formula, symmetry, system, theory, VBM depth below vacuum [eV]
Lu2Zr2O7(110) surface, C2/m, 16.3 Å slab, r²SCAN, 6.8